Simulation summary

With r²SCAN+rVV10 with HSE06 band edges, we obtain for a sulfur antisite on the selenium site in monoclinic Sr₆SeS₅ [C2/m] (in the growth limit that most favours this defect) a formation energy in the 0 charge state with the Fermi level at the valence band maximum of -0.03 eV.

Calculations on a chlorine atom occupying a sulfur lattice site in I-Cu₂WS₄ (in the growth limit that most favours this defect) with r²SCAN+rVV10 with HSE06 band edges yield a formation energy in the +1 charge state with the Fermi level at the valence band maximum of 0.28 eV, a formation energy in the 0 charge state with the Fermi level at the valence band maximum of 1.62 eV and a formation energy in the -1 charge state with the Fermi level at the valence band maximum of 3.93 eV.